{"formula": "SiH4 adsorbed on Ru(10-15) precovered with 1.8 acac per nm²", "case": "1.69 nm² cell, acac: acetylacetonate", "xc": "rev-vdW-DF2", "remark": "an adsorbed state may be short-lived; it may split as it lands", "Bader charge on the adsorbate (net) [e]": 0.10, "work function shift upon adsorption [eV]": 0.25, "highest harmonic wavenumber of the adsorbate [cm^-1]": 2151}
{"formula": "isolated Na atom on 2×1-reconstructed Ge(100) with each dimer atom capped by one H", "xc": "transition-state theory on r2SCAN+rVV10", "remark": "this method missed its lab check on barriers; it lies within the top layers, so is no ordinary adatom; may depend on the cell and k-mesh", "site-to-site jump frequency per path along the second-easiest direction at 25 °C [s⁻¹]": 1.3e+06, "site-to-site jump frequency per path along the second-easiest direction at 100 °C [s⁻¹]": 1.9e+07, "site-to-site jump frequency per path along the second-easiest direction at 250 °C [s⁻¹]": 4.4e+08, "site-to-site jump frequency per path along the second-easiest direction at 400 °C [s⁻¹]": 2.5e+09}
{"formula": "the reaction N2H4* → NH2NH* + H* on Ir(111) precovered with 7.8 Cl per nm²", "case": "1.03 nm² cell", "xc": "optB88-vdW//rev-vdW-DF2", "remark": "the same calculation in rev-vdW-DF2 missed its lab check on clean surfaces' barriers; the barrier may be too high, as the path starts above the reactants' lowest state; the layer rearranges into a higher form than its reference, and a lower one may exist; the search may have missed a lower arrangement of the layer", "reverse barrier height, Eb,rev, from products at infinite separation on the surface [eV]": 0.86, "ΔETS relative to the clean surface (gas-phase reference for both) [eV]": 0.41}
{"formula": "Al₀.₂₅Ga₀.₇₅N with SiO₂ films on its polar faces", "case": "Al atom (bonded to 1 H at 1.73 Å and 4 N at 1.93 to 1.97 Å; bonded to the added H; 4.0 Å into the Al0.25Ga0.75N from the interface at the N face (000-1) of Al0.25Ga0.75N) at interstitial H (charge -1; 4.5 Å into the Al0.25Ga0.75N from the interface at the N face (000-1) of Al0.25Ga0.75N) in a stack", "xc": "r2SCAN ΔSCF on HSE06 geometries", "remark": "atoms' shifts narrowly missed their lab check; one small model of the interface; the frozen core made Al's shifts 12% off in test molecules", "Al 2p BE shift (reference: mean line position inside defect-free Al₀.₂₅Ga₀.₇₅N) [eV]": -0.67}
{"formula": "transition state of the gas-phase abstraction Co(acac)2 + OH → Co(CH3C(O)CHC(CH2)O)(acac) + H2O", "case": "quintet path; acac: acetylacetonate", "xc": "ωB97X-D3(BJ)", "imaginary frequency magnitude [cm^-1]": 1234, "internuclear distance R(C–O) of the additional bond between the two reactant fragments [angstrom]": 2.50, "Mayer bond order of the extra carbon–oxygen bond connecting the two reactant fragments": 0.13, "Hirshfeld charge of the first reactant fragment [e]": 0.10, "total spin population on the atoms of the first reactant": 3.38}
{"formula": "Ta-site Y in amorphous Ta₂N", "case": "averaged over sites", "xc": "PBEsol on r2SCAN geometries", "remark": "not checked against measurements; a learned potential made the glass; only 1 site gave a value; sites were chosen for an easy hop of the host's atom", "Eb(solute–V_Ta), neighbouring pair, positive for attraction [eV]": 0.72}
{"formula": "a-In-Ga-O (cation ratio In:Ga = 3:1)", "case": "O atom (bonded to 1 In and 3 Ga; 3.37 Å from the defect) at an O vacancy holding one H (charge +1; as H on metal; the missing O was bonded to 3 In and 1 Ga; nearest metals In at 2.0 Å, In at 2.1 Å, Ga at 2.1 Å, In at 2.7 Å and Ga at 3.7 Å)", "xc": "DFT (r2SCAN)", "remark": "such values missed their lab check; a learned potential made the glass", "¹⁷O NMR quadrupolar coupling parameter C_Q [MHz]": 3.16, "η (EFG)": 0.26}
{"formula": "the reaction CHCHCHC* → CHCHCC* + H* on Al/Cu-terminated η2-CuAl(001) (axes b < c < a)", "xc": "rev-vdW-DF2", "breaking C-H bond distance at the TS [angstrom]": 1.75, "ν‡ (magnitude of the imaginary frequency, fixed slab) [cm^-1]": 840, "Bader charge on the adsorbate in the transition state (net) [e]": -3.12, "zero-point energy correction to the forward activation energy [eV]": -0.20}
{"formula": "splitting of chemisorbed CH₂CHCH into adsorbed CHCHCH and a hydrogen adatom on Al-terminated Ni₂Al₃(10-11)", "xc": "RPBE//rev-vdW-DF2", "remark": "not checked against measurements", "reaction energy for separately adsorbed reactants and products [eV]": -0.08}
{"formula": "Ta(CH₃)Cl₂* dissociation to Ta(CH₃)Cl* + Cl* over ε-TaN(10-11) with N termination", "xc": "harmonic transition-state theory on r2SCAN+rVV10//rev-vdW-DF2", "remark": "the same calculation in rev-vdW-DF2 missed its lab check on barriers", "log10(k1/s⁻¹), forward step, T = 200 °C": 9.1, "log10(k1/s⁻¹), forward step, T = 300 °C": 9.6, "log10(k1/s⁻¹), forward step, T = 400 °C": 10.0, "log₁₀(k_−1/s⁻¹), reverse step, per site with θ = 1 for each reacting adsorbate, T = 300 °C": 5.5}
{"formula": "otherwise H-covered 4H-SiC(0001) with bilayer steps", "case": "reaction Al(CH3)3(g) → Al(CH3)2* + CH3* (dissociative adsorption; Al(CH3)2 goes to the C atom and CH3 to the Si atom) at an atom of a step's edge and a top atom bonded to it (bare C and bare Si), 2.62 nm² cell", "xc": "RPBE//r2SCAN+rVV10", "remark": "not checked against measurements", "pre-reaction adsorption energy, negative when bound [eV]": 0.21}
{"formula": "F_1 on clean TaC(100)", "xc": "RPBE", "remark": "the same calculation in r2SCAN+rVV10 missed its lab check on barriers", "Ed (hopping, easiest direction) [eV]": 1.181}